## bare, unpassivated (-111) surface of the monoclinic polymorph of HfO2, surface Hf atom (bonded to 6 O, and to Cl of the adsorbate; 1.1 Å below the adsorbate-free surface's top heavy atom; one of 2 alike) beside intact adsorbed TaCl5, coverage = 0.76/nm2
HSE06 ΔSCF on r2SCAN+rVV10 geometries results
remark: its lab check passed, but had no case like this; less sure for a transition metal in a compound
core-level Hf 4f7/2 binding-energy shift (relative to the substrate's own line): 0.14 eV